Computed values

[B3LYP-D4/C-PCM with no outer waters] [Co(C6H6O7)(H2O)3]⁺(aq), octahedral, singlet, ligand bound by 1 alcohol OH and 2 carboxyl O, protonated at carboxyl O and coordinated alcohol O; ligand, in any protonation state: citrate (remark: a species may have a lower form): O-H bond distance (most positive H) = 0.974 Å, zero-point energy = 552.6 kJ/mol, coordination number of the Co center = 6
[LAK with a full core hole on r²SCAN geometries] amorphous mixed oxide of indium, gallium and zinc in the atomic proportions 4:2:3, O atom (of a hydroxyl; neighbours Ga at 2.11 Å (which has 6 O), In at 2.18 Å (6 O), In at 2.51 Å (6 O); H at 1.008 Å; 1.01 Å from the defect) at interstitial H (charge +1; as a hydroxyl; nearest metals Ga at 2.5 Å, In at 2.5 Å, In at 2.6 Å, Ga at 2.7 Å and In at 2.8 Å), 1 eV broadening, energy scale calibrated to ZnO's measured peak (remark: such values missed their lab check; a learned potential made the glass): leading-edge position of the O K-edge XAS at σ_abs = 0.25 Mb = 533.08 eV, normalized first moment of the O K-edge XAS spectrum over 528–548 eV = 539.35 eV, energy position E_max of the only O K-edge XAS maximum = 539.9 eV
[ωB97X-D3(BJ)] intermediate species in the vapor-phase ligand exchange of MoH(O)2Br with BH3 producing MoH2(O)2 and BH2Br, singlet, whose only reacting bonds are the old Mo-Br and the new Mo-H, off the path: length of the Mo–Br bond that is cleaved in the reaction = 2.43 Å, Mayer bond order (MBO) of the Mo–Br bond cleaved during the reaction = 1.03, length of the B–H bond that is cleaved in the reaction = 4.25 Å, Mayer bond order (MBO) of the B–H bond cleaved during the reaction = 0.00, d(Mo–H) for the bond formed by the reaction = 1.66 Å, Mayer bond order of the new Mo–H bond made by the reaction = 0.89
[LC-ωPBE-D3(BJ)/SMD//B3LYP-D4 with no outer waters] aqueous conversion of [Cd(C2H3O2)2(H2O)3] (distorted octahedral, singlet, ligand bound by 3 carboxyl O) to [Cd(C2H3O2)2(H2O)2] (octahedral, singlet, ligand bound by 4 carboxyl O), balanced by liquid water; ligand, in any protonation state: acetate (remark: not checked against measurements): ΔG°(25 °C) = -7.2 kJ/mol
[DD-RSH-CAM] ordered In0.25Al0.75P (#215), Cd-for-Al substitution (CdAl), an ordered alloy: r_min(Cd–P), charge state q = +1 = 2.56 Å, displacement of Cd from the lattice site in charge state +1 = 0.02 Å, r_min(Cd–P), charge state q = 0 = 2.52 Å, displacement of Cd from the lattice site in charge state 0 = 0.07 Å, r_min(Cd–P), charge state q = -1 = 2.54 Å, displacement of Cd from the lattice site in charge state -1 = 0.01 Å
[HSE06 ΔSCF] amorphous SiO2 film on amorphous InGaZnO4, O atom (bonded to 1 H at 0.96 Å, 1 Zn at 2.11 Å and 2 In at 2.16 to 2.25 Å; bonded to the added H; 2.1 Å into the amorphous InGaZnO4 from the interface) at a Ga vacancy with added 3 H (charge 0; 3.0 Å into the amorphous InGaZnO4 from the interface) in a stack (remark: atoms' shifts narrowly missed their lab check; one small model of the interface; includes a wider rearrangement of the stack; an unsure alignment; atoms move off their sites): O 1s core-level shift relative to the same atom in the defect-free structure = 1.86 eV
[GGA-PBEsol] polar orthorhombic (Pca21) HfO2 with Al on 12.5% of the cation sites and compensating vacancies on 3.12% of the O sites, clamped to the polar phase's (111) plane at 0% biaxial strain, in its own lowest orientation, one quasi-random Hf28Al4O62 cell (remark: not checked against measurements): pseudocubic short-axis length = 4.968 Å, intermediate edge length of the pseudocubic cell = 5.019 Å, longest edge of the pseudocubic cell = 5.242 Å
[r²SCAN+rVV10] (110) surface of CuCl, top Cu atom (originally bonded to 3 Cl) carrying 1 Br (the surface has 1 Cl fewer), 1.60 nm² cell (remark: the whole slab distorted, so it may not be the real surface): net Bader charge on the Cu atom = 0.58 e, outward displacement of the Cu atom = 0.00 Å, shortest Cu–surface bond length = 2.26 Å, Nb(Cu–surface), remaining = 2
[LC-ωPBE-D3(BJ)/SMD//B3LYP-D4] Sc–O scission reaction between HF and a water-solvated scandium silicate cluster (Sc(OH)2(H2O)-OSi(OH)3), 3 further explicit waters, etchant at 1 mol/L, a path on which the metal first binds the new group (remark: this method missed its lab check; includes the metal's uptake of water; the metal may hold too few waters; forms with a further bridge, which can be much lower, were left out): complexation free energy at 25 °C (reactant complex minus separated reactants) = -62.4 kJ/mol, Gibbs free energy of the first transition state (Sc-F bond formation) relative to the separated reactants at 25 °C = -33.9 kJ/mol, Gibbs free energy of the intermediate (bond intact, new non-water ligand on the metal) relative to the separated reactants at 25 °C = -86.5 kJ/mol, free energy of the second transition state (Sc–O bond breaking) relative to the isolated reactants at 25 °C = -34.9 kJ/mol, Gibbs free energy of the product complex relative to the separated reactants at 25 °C = -73.7 kJ/mol
[r²SCAN] polar orthorhombic (Pca21) Hf0.5Zr0.5O2 with Mg on 6.25% of the cation sites and compensating vacancies on 3.12% of the O sites, (111) film at 0% biaxial strain, one quasi-random Hf15Zr15Mg2O62 cell, uniform polarization reversal with the polar and spacer layers swapping roles (remark: not checked against measurements): barrier height for polarization switching = 52.2 meV per formula unit, total energy change on polarization reversal with the dopant configuration frozen = 38.2 meV per formula unit, ferroelectric polarization Ps along c, half of the total reversal 2P_s = 43.4 μC cm⁻²
[r²SCAN + T-matrix and Boltzmann transport] zinc-blende GaAs (F-43m), Ta on Ga's site, charge +2, no free-carrier scattering, 1e20 defects/cm³ (remark: this method missed its lab check on dopants that give free carriers): average defect scattering rate of 0.5 THz phonons from mass contrast alone = 0.030 ns⁻¹, average defect scattering rate of 1 THz phonons from mass contrast alone = 0.80 ns⁻¹, average defect scattering rate of 1.5 THz phonons from mass contrast alone = 15 ns⁻¹, average defect scattering rate of 2 THz phonons from mass contrast alone = 60 ns⁻¹, average defect scattering rate of 3 THz phonons from mass contrast alone = 22 ns⁻¹, average defect scattering rate of 4 THz phonons from mass contrast alone = 7.7 ns⁻¹
[RPBE//rev-vdW-DF2] Si(CH3)3(OH)* dissociation into Si(CH3)3* and OH* on W(110) (remark: not checked against measurements): reaction energy with each species adsorbed separately = -0.07 eV
[rev-vdW-DF2] otherwise H-covered Si(001)-2×1, band of the Si-B stretch of BH2 bonded to two Si (one mode per cell) at the reacting site after the step BH3(g) → BH2* + H* (at neighbouring atoms of two dimers in one row (bare Si and bare Si)), 2.4 nm² cell (remark: the product may have lower forms): average length of the stretching bonds = 1.928 Å
[rev-vdW-DF2] the reaction Co(acac)3* → Co(acac)2* + acac* on Si-terminated CoSi2(111) precovered with 2.0 acac per nm², 1.49 nm² cell, acac: acetylacetonate (remark: this method missed its lab check on clean surfaces' barriers; the surface itself rearranges; a lower path may have been missed; DFT didn't follow the whole path): activation barrier relative to the adsorbed reactant = 1.55 eV, transition-state energy referenced to the vapour-phase reactant = 0.63 eV
[optB88-vdW//rev-vdW-DF2] the reaction Co(iPr-dad)2* → Co(CH3CH(CH3)NCHCNCH(CH3)CH3)(iPr-dad)* + H* on Co/Si-terminated CoSi(100) precovered with 1.9 N(CH3)2 per nm², 1.56 nm² cell, iPr-dad: 1,4-diisopropyl-1,4-diazabutadiene (remark: the same calculation in rev-vdW-DF2 missed its lab check on clean surfaces' barriers; any barrier to entering the layer is left out): transition-state energy referenced to the vapour-phase reactant = -1.11 eV
[rev-vdW-DF2] Br in place of one Ru atom 2.1 Å below the Al/Ru-terminated RuAl(110) surface: Br height above the topmost atoms of the clean surface = -1.68 Å, off-site relaxation distance of bromine = 0.55 Å, shortest Br–Ru distance = 2.58 Å, shortest Br–Al distance = 2.64 Å, Br Bader charge = -0.65 e, maximum host-atom displacement = 0.69 Å
[harmonic transition-state theory on rev-vdW-DF2] elementary step Al(CH3)3* → Al(CH3)2* + CH3* on NiAl(110) (Al/Ni termination) precovered with 5.3 CH3 per nm², 0.94 nm² cell (remark: this method missed its lab check on clean surfaces' barriers; the saddle has no imaginary mode on a rigid slab): log10 of the reverse rate constant in s⁻¹ at 300 °C, per site at unit coverages = 8.4
[rev-vdW-DF2] cluster of 4 Mg atoms on a 4H-SiC(0001) surface whose top-layer Si atoms are each terminated by a single H, lowest form found, unreacted with the surface (remark: the same calculation in r2SCAN+rVV10 missed its lab check; a larger cell may hold a lower, longer shape): energy per atom to break the cluster up completely into isolated adatoms on the surface = 0.24 eV, energy cost of splitting off one atom as an isolated adatom = 0.55 eV, formation energy per atom with respect to bulk metal = 1.01 eV, average binding energy per atom of the supported cluster, free-atom reference (positive = bound) = 0.36 eV, fragmentation energy, N → 2 + 2 atoms, both fragments adsorbed = 0.77 eV
[r²SCAN ΔSCF] amorphous mixed oxide of indium, gallium and zinc in the atomic proportions 1:3:6, O atom (neighbours Ga at 1.90 Å (which has 4 O), Zn at 2.02 Å (4 O), In at 2.10 Å (5 O), Zn at 2.41 Å (5 O); 2.47 Å from the defect) at an O vacancy (charge 0; the missing O was bonded to 1 In, 1 Ga and 2 Zn; nearest metals Zn at 1.6 Å, Zn at 1.7 Å, In at 2.2 Å, Ga at 2.4 Å and Zn at 2.8 Å) (remark: not checked against measurements; a learned potential made the glass): O 1s binding energy relative to the average for oxygen in the defect-free film = -0.14 eV
[rev-vdW-DF2//r²SCAN+rVV10] (100) face of β-ZrF4, reaction Zr* + 4 F* + 2 Hacnac(g) → Zr vacancy + ZrF2(acnac)2(g) + 2 HF(g) (acnac = 4-iminopent-2-en-2-olate) at a top Zr atom (originally bonded to 6 F), 1.54 nm² cell (remark: r2SCAN+rVV10 missed its lab check on which materials etch): overall reaction energy per atom removed = 2.67 eV
[harmonic transition-state theory on rev-vdW-DF2] Mo((CH3)3CN)2(N(CH3)2)2* → Mo((CH3)3CN)(N(CH3)2)2* + (CH3)3CN* step on Mo(321) with a preadsorbed CH3 layer of 5.4 nm⁻², 1.67 nm² cell (remark: this method missed its lab check on clean surfaces' barriers; the barrier may be far too high, as the path may not begin at the reactant's lowest pose; the layer rearranges into a higher form than its reference, and a lower one may exist; the search may have missed a lower arrangement of the layer; no saddle was found on the path; may be too fast, as any rise to the separated fragments isn't counted): base-10 logarithm of the reaction probability per incident gas molecule at 300 °C, if not blocked by the layer = -4.0
[ωB97M-V//ωB97X-D3(BJ)] gas-phase oxygen atom transfer reaction RuH2(PF3)3 + N2O → RuH2(O)(PF3)3 + N2 (remark: this method missed its lab check on activation energies; a far lower saddle may exist): ΔH‡ (298 K, singlet path, vs. separated reactants) = 115.6 kJ/mol
[ωB97M-V//ωB97X-D3(BJ)] gas-phase dissociation GaCp3⁺ (rearranged) → GaCp2⁺ + Cp (remark: not checked against measurements): 0 K dissociation energy = 0.69 eV
[rev-vdW-DF2] CHC adsorbed on Rh(211) precovered with 19.7 O per nm², 1.07 nm² cell (remark: this method missed its lab check on clean surfaces; the surface itself rearranges; the layer rearranges into a higher form than its reference, and a lower one may exist; an adsorbed state may be short-lived; may include a further rebuilding of the surface): ΔE_form (ref. CH4(g) and H2(g)) = 3.54 eV, shift in adsorption energy vs. the clean surface (positive if weaker) = 2.05 eV
[HSE] α-alumina, Ge–Cl defect pair (GeAl–ClO), charge -1, spin 1/2, about C1 symmetry: total aluminum spin population = 0.09 electrons, total chlorine spin population = 0.06 electrons, total germanium spin population = 0.54 electrons, total oxygen spin population = 0.31 electrons
[HSE] wurtzite gallium nitride (#186), Ru-for-Ga substitution (RuGa), charge -1, spin 2, about Cs symmetry, nucleus: N with 3 Ga at 1.90 Å and 1 Ru at 2.13 Å, 2.13 Å from the atom with the most spin (remark: the ground state is unsure): a_iso(¹⁴N) = 3.98 MHz, nitrogen-14 anisotropic hyperfine parameter (A∥ − a)/2 = 0.64 MHz, ¹⁴N quadrupole coupling constant e²qQ/h = -0.98 MHz, asymmetry parameter of the electric-field-gradient (EFG) tensor = 0.45, local spin population from Voronoi analysis = 0.155 electrons, s-projected spin magnetization within the atom's PAW sphere = 0.006 electrons
[PBEsol on HSE06 geometries] m-hafnium oxide, Zr–In defect pair (ZrHf–InHf), charge +1, spin 1, about C1 symmetry, nucleus: Hf with 7 O at 2.07 to 2.19 Å, 3.71 Å from the atom with the most spin: local spin population from Voronoi analysis = -0.013 electrons
[transition-state theory on r²SCAN+rVV10] amorphous Al3O3N, reaction Al-N + H2 → Al-H + H-N of one molecule with one Al-N bond, at one 1.93 Å bond picked for a low product, with the attacked Al bonded to 2 O and 2 N, and the leaving N to 4 Al at angles of 100°, 107° and 107° to the bond (remark: not checked against measurements; a learned potential made the glass; other bonds change too; may be several orders of magnitude too high; the search is unsure in glasses with a metal; no tunnelling or back reaction): base-10 logarithm of the unimolecular rate constant in s⁻¹ for reaction of the pre-reactive complex at 25 °C = -4.8, log10 of the rate in s⁻¹, normalized per bond, at the equilibrium gas loading for 1 bar and 25 °C = -35.8
[ωB97M-V/SMD//B3LYP-D4 with no outer waters] aqueous [Zn(C3H4N2)2(OH)(H2O)]⁺, distorted tetrahedral, singlet, ligand bound by 2 ring N, protonated at ring N ×2; ligand, in any protonation state: imidazole: orbital energy of the HOMO = -9.370 eV, lowest unoccupied molecular orbital (LUMO) energy (state may be diffuse) = 0.575 eV, ΔG_solv (implicit solvent) = -278.2 kJ/mol, electric dipole moment with respect to the center of mass = 8.67 D
[HISS] Ge_2O≡Ge• dangling bond with added OH, near the GeO2/Ge(001) interface, 0.8 Å into the Ge from interface 1 (remark: one site in one model; shallow levels aren't counted; a lower structure may be missing; the passivant also bonds to other atoms; its depth differs with its charge): charge state of lowest formation energy over the whole Ge band gap = 0.00 e
[r²SCAN-D4/SMD//B3LYP-D4] splitting of the silicon model compound Si(OH)3-Si(SiH3)3 at the Si-Si bond by the HF2⁻ anion in water, 3 further explicit waters, etchant at 1 mol/L, associative path (remark: this method missed its lab check; the change with temperature is unreliable): log10(k_Eyring/s⁻¹) per bond at 80 °C with 1 mol/L etchant = 5.0
[rev-vdW-DF2//r²SCAN+rVV10] originally bare NbN(100) in which 7.7 N per nm² were replaced by 3 F apiece, reaction N(surface) + 3/2 F2(g) → 3 F(surface) + 1/2 N2(g), 0.78 nm² cell (remark: not checked against measurements; a rebuilt layer, which a real surface needn't reach; r2SCAN+rVV10's magnetism here may be an artefact; the slab may be too thin): average reaction energy from zero to this coverage = -9.85 eV